First-principles data

Formula & Space group & Case & Theory & Remark & Result \\
\hline
K2CN2 & C2/m & holes & r2SCAN+SOC & - & Seebeck coefficient at 900 K (doping 1e+18 per cm³) 862 μV/K; Seebeck coefficient at 900 K (doping 1e+19 per cm³) 663 μV/K; Seebeck coefficient at 900 K (doping 1e+20 per cm³) 465 μV/K; Seebeck coefficient at 900 K (doping 1e+21 per cm³) 268 μV/K \\
trigonal Sc2In4O9 & #165 & hole carriers & r2SCAN+SOC & - & Seebeck coefficient at 900 K (doping 1e+18 per cm³) 837 μV/K; Seebeck coefficient at 900 K (doping 1e+19 per cm³) 638 μV/K; Seebeck coefficient at 900 K (doping 1e+20 per cm³) 441 μV/K; Seebeck coefficient at 900 K (doping 1e+21 per cm³) 247 μV/K \\
AgHg2InTe4 & I-42m & holes & r2SCAN+SOC & The undoped crystal's own electrons and holes change the coefficient by 10 μV/K or more up to 10¹⁹ per cm³ at 300 K, up to 10¹⁹ at 600 K and up to 10²⁰ at 900 K, and the second set's often at heavier doping and lower temperature too. Those values, of which some even have their sign reversed, hang on the gap, and on giving electrons and holes the same relaxation time. r2SCAN usually makes a gap too narrow. HSE06 gives these bands a gap of 0.25 eV & Seebeck coefficient at 900 K (doping 1e+18 per cm³) -51 μV/K; Seebeck coefficient at 900 K (doping 1e+19 per cm³) 21 μV/K; Seebeck coefficient at 900 K (doping 1e+20 per cm³) 193 μV/K; Seebeck coefficient at 900 K (doping 1e+21 per cm³) 88 μV/K \\
rhombohedral CdZnSe2 & #160 & hole carriers & r2SCAN+SOC & - & Seebeck coefficient at 900 K (doping 1e+18 per cm³) 660 μV/K; Seebeck coefficient at 900 K (doping 1e+19 per cm³) 467 μV/K; Seebeck coefficient at 900 K (doping 1e+20 per cm³) 279 μV/K; Seebeck coefficient at 900 K (doping 1e+21 per cm³) 128 μV/K \\
monoclinic boron carbide & #8 & hole carriers & r2SCAN+SOC & - & Seebeck coefficient at 900 K (doping 1e+18 per cm³) 645 μV/K; Seebeck coefficient at 900 K (doping 1e+19 per cm³) 449 μV/K; Seebeck coefficient at 900 K (doping 1e+20 per cm³) 269 μV/K; Seebeck coefficient at 900 K (doping 1e+21 per cm³) 145 μV/K \\
Ge3As2Se6 & R-3m & holes & r2SCAN+SOC & The undoped crystal's own electrons and holes change the coefficient by 10 μV/K or more up to 10¹⁹ per cm³ at 600 K and up to 10²⁰ at 900 K, and the second set's often at heavier doping and lower temperature too. Those values hang on the gap, and on giving electrons and holes the same relaxation time. r2SCAN usually makes a gap too narrow. HSE06 gives these bands a gap of 0.54 eV & Seebeck coefficient at 900 K (doping 1e+18 per cm³) 31 μV/K; Seebeck coefficient at 900 K (doping 1e+19 per cm³) 102 μV/K; Seebeck coefficient at 900 K (doping 1e+20 per cm³) 243 μV/K; Seebeck coefficient at 900 K (doping 1e+21 per cm³) 115 μV/K \\
cubic Zn4Se3S & #215 & hole carriers & HSE06+SOC & - & Seebeck coefficient at 900 K (doping 1e+18 per cm³) 678 μV/K; Seebeck coefficient at 900 K (doping 1e+19 per cm³) 480 μV/K; Seebeck coefficient at 900 K (doping 1e+20 per cm³) 288 μV/K; Seebeck coefficient at 900 K (doping 1e+21 per cm³) 135 μV/K \\
CdCl2 & R-3m & electrons & r2SCAN+SOC & - & Seebeck coefficient at 900 K (doping 1e+18 per cm³) -515 μV/K; Seebeck coefficient at 900 K (doping 1e+19 per cm³) -319 μV/K; Seebeck coefficient at 900 K (doping 1e+20 per cm³) -141 μV/K \\